First-principles data

PBEsol predicts that Cd₃SSe₂ (space group Imm2) (remark: without LO-TO splitting) has a highest-frequency Γ mode without LO–TO splitting of 269 cm-1.